First-principles data

When HfW2VN2 (No. 99) is calculated with SevenNet-0 (machine-learned potential) (remark: without LO-TO splitting), the top zone-centre optical mode is 738 cm-1.

When Rb2KCrF6 (No. 225) is calculated with r2SCAN meta-GGA, the calculated gap between occupied and unoccupied bands at the sampled k-points (may overestimate the band gap, reported as 0 below 0.1 eV) is 3.49 eV.

We ran MACE-MPA-0 (machine-learned potential) on Ba3CaN2O (No. 123) and found that its atomic volume is 24.9 Å³ per atom.

When Mg3NiO4 (No. 221) is calculated with LAK (remark: doubtful), the directionally averaged hole effective mass (harmonic mean) is 1.228 m0.